Computed values

Formula, Symmetry, Case, Method, Remark, Result
Cs₂ClBr, "P4mm, No. 99", -1.5% (001) biaxial strain, GGA-PBE, -, V/N 38.7 Å^3/atom
Ru₂Pd₃Si₁₀, "I4/mmm, No. 139", -, PET-OMat-S (machine-learned potential), -, bulk modulus K 139 GPa
Ba2RuSnO6, P4/mmm, -, r²SCAN, -, total magnetic moment per atom 0.23 μB/atom
BiSbTe₃, "R3m, No. 160", -, HSE03, -, calculated minimum vertical band gap 0.243 eV
CuAu-ordered GaAlAs2, P-4m2, -, SevenNet-l3i5 (machine-learned potential), -, formation energy per atom -0.43 eV per atom
CTe₃S, "Cm, No. 8", -, LDA, doubtful: it includes the strain energy of another functional's geometry, formation energy per atom 0.69 eV per atom
Pb₄SSe₃, "Imma, No. 74", -, SCAN, doubtful: it includes the strain energy of another functional's geometry, ΔE vs. P4/mmm order -0.923 meV atom⁻¹
Co₂AgCu₃, "Pm, No. 6", -, GGA-PBEsol, -, V/N 12.0 Å^3/atom